Calculated properties

According to r2SCAN+rVV10, Al3AsP2 (Cmc21) has a net spin moment of 0.00 μB/atom. According to r2SCAN+rVV10, AlTi2Se4 (P2_1/m, monoclinic) has a V/N of 21.5 Å^3/atom. According to r2SCAN, CdCN2 (R-3m) has a modulus of rigidity (G) of 24 GPa and a tensile modulus of 66 GPa. At the r2SCAN+rVV10 level, a (102) slab of CaSnF6 (P4_2/m, tetragonal) shows an electron affinity χ from a semilocal functional of 4.59 eV and an ionization potential (semilocal DFT) of 10.31 eV. At the r2SCAN level, LaSbSiO6 (P312) shows an E_f of -2.69 eV/atom. At the r2SCAN level, Cr2C (Pnnm, orthorhombic) shows a net spin moment of 0.00 μB/atom. According to r2SCAN, Pb5Ga6O14 (Cmc2_1, orthorhombic) has a density of 7.29 g/cm3, an energy above the lowest-energy combination of other phases of 54 meV atom⁻¹ and an E_coh per atom of 4.53 eV/atom. At the r2SCAN level, TaW3Mo16N10 (Imm2, orthorhombic) shows a net spin moment of 0.00 μB/atom.